Simulation summary

Si(100)-(2×1):H with H–Si–Si–H dimers, surface Si atom (bonded to 3 Si, and to S of the adsorbate; 2.8 Å below the adsorbate-free surface's top heavy atom; one of 2 alike) beside reacted SF4 (split into F2S (on Si) and 2 × F (on Si)), coverage 0.85 per nm²
functional: PBEsol ΔSCF on r²SCAN+rVV10 geometries
remark: its lab check passed, but had no case like this; other products may be lower
Si 2p3/2 binding energy (referenced to the vacuum level of the adsorbate-free surface, calibrated to one measured line): 104.57 eV
Si 2p3/2 binding energy shift relative to the substrate peak: 0.58 eV

OH-terminated amorphous SiO2 (4.1 OH nm⁻²), surface Si atom (bonded to 4 O; 1.7 Å below the surface's top heavy atom; one of 7 alike)
functional: r²SCAN ΔSCF on r²SCAN+rVV10 geometries
remark: its lab check passed, but had no case like this; one small patch, and a learned potential made the glass; the surface is metastable, as it has a lower form
vacuum-referenced Si 2p3/2 core-level binding energy calibrated against one experimental peak: 108.88 eV
Si 2p3/2 binding energy shift relative to the substrate peak: 0.02 eV
Si 2p3/2 initial-state shift vs. the substrate line: -0.22 eV
final-state (screening) contribution to the Si 2p3/2 binding energy shift from the substrate line: 0.24 eV

bare (010) surface of NiSi (space group Pnma, b < a and b < c), surface Si atom (bonded to 4 Ni and Si, and to F of the adsorbate; 0.1 Å above the adsorbate-free surface's top heavy atom) beside adsorbed atomic F, coverage 0.89 per nm²
functional: RPBE ΔSCF on r²SCAN+rVV10 geometries
remark: its lab check passed, but had no case like this; the thin slab distorts; the surface is metastable, as it has a lower form
Si 2p3/2 XPS peak position on a Fermi-referenced binding-energy scale calibrated with one measured line: 100.11 eV
Si 2p3/2 binding energy shift relative to the substrate peak: 0.43 eV